Simulation summary

When a Taᵢ center in Al₂SbAs [P-4m2] (alloy with ordered site occupancies) is calculated with HSE06, the minimum Ta–Al interatomic distance in charge state +2 is 2.78 Å, the minimum Ta–Al interatomic distance in charge state +1 is 2.70 Å and the minimum Ta–Al interatomic distance in charge state 0 is 2.68 Å.